With PBEsol on HSE06 geometries, we obtain for iridium at the aluminum position in aluminum nitride (charge -2, spin 1, about C3v symmetry, nucleus: N with 3 Al at 1.84 Å and 1 Ir at 2.03 Å, 2.03 Å from the atom with the most spin) a ¹⁴N isotropic hyperfine coupling constant of 0.36 MHz, a ¹⁴N dipolar HFCC A_dip (A∥ = A_iso + 2A_dip) of -1.86 MHz, a ¹⁴N NQCC of 1.38 MHz and a Voronoi atomic spin population ρ of 0.147 electrons.

With DD-PBE0 on HSE06 geometries, we obtain for Ga on Zr's site next to N on O's site in monoclinic ZrO2 (P21/c) (charge -1, spin 1/2, on the O site with 3 Zr at a mean 2.09 Å, about C1 symmetry, nucleus: N with 1 Ga at 1.98 Å and 2 Zr at 2.20 to 2.21 Å, part of the defect and with the most spin) (remark: this charge is never the stable one) a ¹⁴N isotropic hyperfine coupling constant of 20.9 MHz, a ¹⁴N dipolar HFCC A_dip (A∥ = A_iso + 2A_dip) of 37.9 MHz, a ¹⁴N NQCC of 5.74 MHz and a Voronoi atomic spin population ρ of 0.886 electrons.

Calculations on a vacancy of B next to interstitial H in BN (F-43m) (charge +1, spin 3/2, about C3v symmetry, nucleus: N with 4 B at 1.56 to 1.57 Å, 2.41 Å from the atom with the most spin, mean of 6 alike) with DD-PBE0 on HSE06 geometries (remark: a state with opposed spins is lower; not HSE06's ground state) yield a ¹⁴N isotropic hyperfine coupling constant of 2.40 MHz, a ¹⁴N dipolar HFCC A_dip (A∥ = A_iso + 2A_dip) of 1.18 MHz, a ¹⁴N NQCC of 0.45 MHz and a Voronoi atomic spin population ρ of 0.054 electrons.

Calculations on a defect pair of a gallium interstitial and cadmium at the gallium position in gallium nitride (charge +1, spin 1/2, about Cs symmetry, nucleus: N with 4 Ga at 1.94 to 1.97 Å, 2.79 Å from the atom with the most spin) with PBEsol on HSE06 geometries (remark: this charge is never the stable one) yield a ¹⁴N isotropic hyperfine coupling constant of 26.1 MHz, a ¹⁴N dipolar HFCC A_dip (A∥ = A_iso + 2A_dip) of 2.52 MHz, a ¹⁴N NQCC of 0.58 MHz and a Voronoi atomic spin population ρ of 0.059 electrons.

With PBEsol on HSE06 geometries, we obtain for a defect pair of nitrogen at the oxygen position and gallium at the hafnium position in HZO (Pc) (polar orthorhombic phase, Hf and Zr in alternate (001) planes, charge +3, spin 1/2, on the O site with 1 Hf and 2 Zr at a mean 2.11 Å, about C1 symmetry, nucleus: N with 2 O at 1.30 to 1.35 Å and 1 Ga at 1.93 Å, part of the defect and with the most spin) a ¹⁴N isotropic hyperfine coupling constant of 29.3 MHz, a ¹⁴N dipolar HFCC A_dip (A∥ = A_iso + 2A_dip) of 28.2 MHz, a ¹⁴N NQCC of 4.51 MHz and a Voronoi atomic spin population ρ of 0.476 electrons.

Calculations on palladium at the silicon position in beta-silicon nitride (charge -1, spin 3/2, about Cs symmetry, nucleus: N with 2 Si at 1.68 Å and 1 Pd at 2.03 Å, 2.03 Å from the atom with the most spin) with DD-PBE0 on HSE06 geometries (remark: the ground state is unsure) yield a ¹⁴N isotropic hyperfine coupling constant of 19.0 MHz, a ¹⁴N dipolar HFCC A_dip (A∥ = A_iso + 2A_dip) of 2.62 MHz, a ¹⁴N NQCC of -2.13 MHz and a Voronoi atomic spin population ρ of 0.258 electrons.

With DD-PBE0 on HSE06 geometries, we obtain for a defect pair of lithium at an interstitial site and nitrogen at the oxygen position in low quartz (silica) (charge -1, spin 1/2, about C1 symmetry, nucleus: N with 2 Si at 1.62 to 1.63 Å and 1 Li at 1.89 Å, part of the defect, 4.43 Å from the atom with the most spin) (remark: this charge is never the stable one) a ¹⁴N isotropic hyperfine coupling constant of 0.70 MHz, a ¹⁴N dipolar HFCC A_dip (A∥ = A_iso + 2A_dip) of 0.09 MHz, a ¹⁴N NQCC of 1.31 MHz and a Voronoi atomic spin population ρ of 0.001 electrons.

Calculations on a defect pair of hydrogen at an interstitial site and nitrogen at the oxygen position in magnesium oxide (charge -1, spin 1/2, about Cs symmetry, nucleus: N with 6 Mg at 2.03 to 2.06 Å, part of the defect, 3.43 Å from the atom with the most spin) with DD-PBE0 on HSE06 geometries (remark: this charge is never the stable one) yield a ¹⁴N isotropic hyperfine coupling constant of -0.34 MHz, a ¹⁴N dipolar HFCC A_dip (A∥ = A_iso + 2A_dip) of 0.07 MHz, a ¹⁴N NQCC of -0.04 MHz and a Voronoi atomic spin population ρ of -0.001 electrons.

With PBEsol on HSE06 geometries, we obtain for Al on Si's site next to Al on Si's site in Si2N2O (Cmc21) (charge -1, spin 1/2, about C1 symmetry, nucleus: N with 2 Si at 1.68 to 1.70 Å and 1 Al at 1.82 Å, 2.85 Å from the atom with the most spin) a ¹⁴N isotropic hyperfine coupling constant of 6.32 MHz, a ¹⁴N dipolar HFCC A_dip (A∥ = A_iso + 2A_dip) of 3.45 MHz, a ¹⁴N NQCC of -1.18 MHz and a Voronoi atomic spin population ρ of 0.070 electrons.

Calculations on a defect pair of niobium at the hafnium position and nitrogen at the oxygen position in m-hafnia (charge +1, spin 1/2, on the O site with 3 Hf at a mean 2.08 Å, about C1 symmetry, nucleus: N with 1 Nb at 2.01 Å and 2 Hf at 2.17 to 2.23 Å, part of the defect and with the most spin) with HSE (remark: this charge is never the stable one) yield a ¹⁴N isotropic hyperfine coupling constant of 19.0 MHz, a ¹⁴N dipolar HFCC A_dip (A∥ = A_iso + 2A_dip) of 36.1 MHz, a ¹⁴N NQCC of 6.09 MHz, an EFG asymmetry parameter η of 0.20, a Voronoi atomic spin population ρ of 0.834 electrons and a s-orbital spin population in the atom's PAW sphere of 0.017 electrons.